Q: What does r2SCAN+rVV10 give for the reaction Si-H* + HfCl4 → Si-HfCl3* + HCl on (0001) face of 4H-SiC with a single hydrogen atom on every outermost silicon (slab cell with a surface area of 0.98 nm²) (remark: not checked against measurements; on the hexagonally stacked one of this polytype's two terraces)?
A: The reaction energy (from the separated reactants to the adsorbed products) is 2.02 eV, the reaction energy (from the separated reactants to the separated products) is 2.22 eV and the desorption energy of the gaseous product is 0.20 eV.

Q: What does RPBE//rev-vdW-DF2 give for the reaction CH$_2$C(O)CC(CH)O* + O* → CH$_2$C(O)CC(C)O* + OH* on the Mo(110) surface (remark: not checked against measurements)?
A: The reaction energy (each species adsorbed separately) is 0.77 eV.

Q: What does optB88-vdW//r2SCAN+rVV10 give for the reaction HfCp(NMe2)3 → C11H22HfN3* + H* (by C-H scission; HfCp(NMe2)3 = (cyclopentadienyl)tris(dimethylamido)hafnium) at a full inhibitor layer of pyrrole (bound by pyrrole → C4H4N* + ½ H2; 4.0 per nm²) on Cu(111) (clean surface) (slab cell with a surface area of 1.48 nm²) (remark: not checked against measurements; a product has no bond to the surface, and might desorb; the inhibitors move aside, over an unknown barrier)?
A: The reaction energy (from the separated reactants to the adsorbed products) is -0.73 eV.

Q: What does rev-vdW-DF2 give for the conversion of adsorbed Ti(NH)I$_2$ and adsorbed hydrogen into adsorbed Ti(NH)I and adsorbed HI on N/Ti-terminated TiN(100) (remark: this method puts whole depositions too far uphill)?
A: The reaction energy (each species adsorbed separately) is 2.07 eV.

Task: estimate the rev-vdW-DF2 result for WO$_2$F$_2$* → WO$_2$F* + F* on W(110) (remark: this method puts whole depositions too far uphill).
Answer: reaction energy (each species adsorbed separately) -0.12 eV

Q: What does RPBE//r2SCAN+rVV10 give for the reaction Cl* + H* → HCl(g) (recombinative desorption) at the two atoms of one dimer (Si-Cl and Si-H) on otherwise H-covered Si(001)-2×1, with one Sb atom in the nearest like top site that isn't bonded to the site (no H on Sb, 2.36 nm² cell) (remark: not checked against measurements)?
A: The reaction energy (to the separated products) is 2.49 eV, the reaction energy (to the adsorbed products, before desorption) is 2.54 eV and the desorption energy of the gaseous product is -0.05 eV.

Q: What does rev-vdW-DF2//r2SCAN+rVV10 give for the reaction O-H* + SiMe(NMe2)3 → O-SiMe(NMe2)2* + HNMe2 (SiMe(NMe2)3 = tris(dimethylamino)(methyl)silane) on amorphous Al2O3 with 7.2 OH per nm² (1.11 nm² cell) (remark: not checked against measurements; one patch of a glass that a learned potential made; the slab has a lower form)?
A: The reaction energy (from the separated reactants to the separated products) is -0.99 eV.

Task: estimate the rev-vdW-DF2 result for the decomposition SiH$_2$Cl$_2$* → SiH$_2$Cl* + Cl* over Ni-terminated δ-Ni$_2$Si(100), indexed with b < a < c (remark: not checked against measurements).
Answer: reaction energy (each species adsorbed separately) -0.55 eV

Q: What does RPBE//rev-vdW-DF2 give for the reaction AlClI2* → AlI2* + Cl* on Al-terminated Al3Ti(110) (remark: this method puts whole depositions too far uphill)?
A: The reaction energy (each species adsorbed separately) is 0.02 eV.

Q: What does rev-vdW-DF2 give for the reaction Ti(CH3CH(CH3)O)2* → Ti(CH3CH(CH3)O)(CH3C(CH3)O)* + H* on Si-terminated C54-TiSi2(111) (remark: this method puts whole depositions too far uphill)?
A: The reaction energy (each species adsorbed separately) is 0.36 eV.

Q: What does ωB97M-V//r2SCAN+rVV10 give for the reaction CH3O3S* + H2O → MeSO3H + OH* at a full inhibitor layer of methanesulfonic acid (bound by MeSO3H + OH* → CH3SO3* + H2O; 4.2 per nm²) on amorphous HfO2 with 6.7 OH per nm² (1.19 nm² cell) (remark: r2SCAN+rVV10 missed its lab check on layers' densities and losses; one patch of a glass that a learned potential made)?
A: The reaction energy (from the separated reactants to the separated products) is 1.19 eV.

Q: What does optB88-vdW//rev-vdW-DF2 give for the reaction Ru(CH3C(O)CC(CH3)O)(acac)2* → Ru(acac)2* + CH3C(O)CC(CH3)O* on Al-terminated RuAl(100) (acac: acetylacetonate) (remark: this method puts whole depositions too far uphill; close to its periodic image, so may depend on the cell's size)?
A: The reaction energy (each species adsorbed separately) is -1.78 eV.